Calculated properties

compound; symmetry; system; experiment; method; remark; result
TiN; -; under biaxial strain of -0.75% in the (001) plane; -; PET-OMAD-S (machine-learned potential); -; "total energy per atom referenced to zero strain 2.214 meV atom⁻¹; ⟨σ∥⟩ (tension positive) -5.203 GPa"
cubic FeRu; #221; -; -; revPBE; -; net magnetization 1.73 Bohr magnetons per atom
Sr2InVO6; Fm-3m; +1.5% shear strain between [110] and [001]; -; MACE-MPA-0 (machine-learned potential); -; "total energy per atom referenced to zero strain 0.549 meV atom⁻¹; tangential stress 0.899 GPa"
tetragonal LaMnZn2; #123; spins antiparallel between neighbouring (001) planes; -; PW91; -; "density of electronic states g(E) within roughly 0.4 eV on either side of the Fermi level 0.787 states/eV per atom; largest atomic spin magnetic moment 3.402 μ_B"
L10 MnGa; P4/mmm; -; -; DFT-LDA; without LO-TO splitting; highest Γ-point phonon frequency 283 cm-1
monoclinic LiAuI4; #14; (001) biaxial strain, ε∥ = +1.5%, ε⊥ = 0; -; DFT-LDA; -; conduction-band effective mass 0.58 m₀
Al4AsP3; P-43m; +1.5% biaxial strain in the (111) plane; -; GFN1-xTB (tight binding); -; wavenumber of the lowest-lying optical phonon at the Brillouin zone centre (negative if imaginary) 100.6 cm-1
trigonal Ni2In3; #164; -; -; DFT (PBE); -; density of electronic states g(E) within roughly 0.2 eV on either side of the Fermi level 0.335 states/eV per atom
rhombohedral TaAl5; #167; -; -; DFT (PBE); -; density of electronic states g(E) within roughly 0.4 eV on either side of the Fermi level 0.279 states/eV per atom
spinel Co2SiO4; -; (001) biaxial strain, ε∥ = +1%, ε⊥ = 0; unstrained Co2SiO4 (Pnma): ordered moment 3.87 μB (single crystal, for Co, 2.5 K, Co1 (4a) site, neutron diffraction); DFT (PBE); -; "density of electronic states g(E) within roughly 0.4 eV on either side of the Fermi level 0.608 states/eV per atom; spin polarization near the Fermi level -98.34 %; largest atomic spin magnetic moment 2.596 μ_B; total energy per atom referenced to zero strain 2.421 meV atom⁻¹; ⟨σ∥⟩ (tension positive) 4.250 GPa"
monoclinic Ni3CdGe4O8; #6; -; -; DFT (PBEsol); "not the ground state; doubtful: it includes the strain energy of another functional's geometry"; E_f -0.82 eV per atom
tetragonal Ba2VRuO6; #123; +3.6% shear deformation between [100] and [001]; -; DFT (PBE); doubtful; spin polarization near the Fermi level -3.96 %
SiGe; P-3m1; -; -; DFT (PBE); -; "lattice parameter a 3.944 Å; unit-cell edge length c 6.515 Å; ρ_calc 3.812 g/cm3; average nearest-neighbor distance 2.417 Å"
monoclinic Zr2TiGeO8; #8; pressure: 5 GPa; -; rigid-ion Morse (force field); -; cell volume per atom 13.1 Å³/atom
tetragonal Pb2HfRuO6; #123; -; -; DFT (PBE); doubtful; spin polarization near the Fermi level -46.13 %
trigonal Co3Ni2Ag; #164; -; -; EAM (force field); -; cell volume per atom 12.3 Å³/atom